Computed values

Within GGA-PBEsol, the band of the antisymmetric deformation of CH3 bonded to N (mixed with the antisymmetric deformation of CH3 bonded to C; scissor of CH2 bonded to C and N; 4 modes per cell) at the reacting site before the step (O)2Hf(NEtMe)2* + H2O → (O)2Hf(NEtMe)(OH)* + HNEtMe (earlier: Hf(NEtMe)4 binds at O-H and loses NEtMe as HNEtMe, then the grafted group loses NEtMe as HNEtMe to another O-H) on amorphous SiO2 with 4.1 OH per nm² (1.5 nm² cell) (remark: not checked against measurements; one small patch, and a learned potential made the glass; rough, from few k-points) is found to have a per-cell infrared absorption intensity summed over x and y in the surface plane of 29 km/mol.